| formula | system | theory | remark | phonon thermal conductivity at 300 K with mean free paths limited to 20 nm by boundary scattering [W m⁻¹ K⁻¹] | phonon thermal conductivity at 300 K with mean free paths limited to 100 nm by boundary scattering [W m⁻¹ K⁻¹] | phonon thermal conductivity at 300 K with mean free paths limited to 1000 nm by boundary scattering [W m⁻¹ K⁻¹] |
|---|---|---|---|---|---|---|
| β-SiC | point defect Sn_C, defect charge +3, spin moment 3 μB, concentration 1·10²⁰ cm⁻³, neglecting scattering by free electrons and holes | r2SCAN + T-matrix and Boltzmann transport | this method missed its lab check on dopants that give free carriers; the defect's scattering is probably a little low; leaves out scattering by the defect's spin or reorientation; may not be converged in the phonon mesh | 27.7 | 58.3 | 92.4 |